According to DD-PBE0 on HSE06 geometries, a nearest-neighbor Ta_{Hf}–N_{i} pair in m-hafnium oxide (charge -3, spin 1/2, about C1 symmetry, nucleus: Hf with 7 O at 2.04 to 2.65 Å and 1 N at 2.14 Å, 3.02 Å from the atom with the most spin) has an integrated spin magnetization in the atom's Voronoi volume of 0.039 electrons.
According to optB88-vdW//rev-vdW-DF2, Al(CH3CH(CH2)CH3)(Me-amd) adsorbed on Al-terminated NiAl(100) (Me-amd: N,N'-dimethylacetamidinate) (remark: the same calculation in rev-vdW-DF2 missed its lab check) has a formation energy taking Al(s), CH4(g), NH3(g) and H2(g) as the reference states of 2.59 eV.
At the DFT-r2SCAN level, one sulfur atom introduced into the amorphous W2N structure (in one cell, at the highest saddle of the easiest endless path, with nearby atoms W 2.28, W 2.28, W 2.32, W 2.36, N 2.40, N 2.58, W 2.86 Å away, without zero-point energy) (remark: not checked against measurements; an unconverged hop may be higher; for H in metallic glasses such barriers are mostly above the measured ones; a learned potential made the glass) shows a per-atom permeation barrier with respect to gaseous triplet S2 of 1.89 eV.
According to r2SCAN+rVV10, a stepped Cu(100) surface with a single Cr adatom at a close-packed step (remark: this method missed its lab check on metal adatoms) has an Ead at the lower side of the step edge (isolated-atom reference, negative = stable) of -2.983 eV.